compound; case; functional; remark; bonded C–H distance [angstrom]; shortest C–O bond length [angstrom]; d_max(C–O) [angstrom]; height z (z = 0 at the top heavy atom of the adsorbate-free surface) [angstrom]
SiO2 (amorphous, dried, strained and exposed Si, free OH: 1.4/nm²); C atom (bonded to H and 2 O) of intact adsorbed HCOOH, coverage 0.69 per nm²; r2SCAN+rVV10; "one small patch, and a learned potential made the glass; the surface is metastable, as it has a lower form; at best metastable, as a reacted form is lower"; 1.09; 1.24; 1.30; 0.7